crystal & space group & theory & remark & formation energy [eV per atom] \\
\hline
InAl2PAs2 & Imm2 & MS2 & doubtful: it includes the strain energy of another functional's geometry & -0.50 \\
Al3N6Sc2Y & C2/m & LAK & doubtful: it includes the strain energy of another functional's geometry & -1.35 \\
CuAl2-type FeZr2 & - & DFT (LDA) & doubtful: it includes the strain energy of another functional's geometry & -0.24 \\
PdSiTi4 & P-6m2 & PET-OMat-S (machine-learned potential) & - & -0.46 \\
YFe4Si2 & Pmn21 & DFT-PBE & - & -0.47 \\
O6PbRu2Sr & Amm2 & DFT-PBE & doubtful: it includes the strain energy of another functional's geometry & -1.42 \\
ordered Mg0.5Zn0.5O & R-3m & AM05 & - & -2.06 \\
ordered Sn0.5Si0.5O2 & P63mc & DFT-PBE & doubtful: it includes the strain energy of another functional's geometry & -1.93 \\
Au3Fe2Ni3 & P-4m2 & DFT-PBEsol & doubtful: it includes the strain energy of another functional's geometry & 0.15 \\
CaO6PbZr2 & P4/mmm & DFT-PBEsol & - & -2.89 \\
Ru2Ni & P-3m1 & DFT (LDA) & - & 0.15 \\
BaHf2O6Sr & Fm-3m & DFT (LDA) & doubtful: it includes the strain energy of another functional's geometry & -3.77 \\
Ta4C & Pm-3m & DFT-PBE & - & -0.17 \\
CdCo2Fe & P4/mmm & MACE-MPA-0 (machine-learned potential) & - & 0.13 \\
Al4NiRu & R-3m & DFT-PBEsol & - & -0.35 \\
AsGaInP & P3m1 & PBE+rVV10L & doubtful: it includes the strain energy of another functional's geometry & -0.22 \\